Computed values

Compound  Space group  Case  Theory  Net moment [μB per atom]
PrCuO3  R-3c  +2.25% shear strain between [11-20] and [0001]  DFT-PBEsol  0.30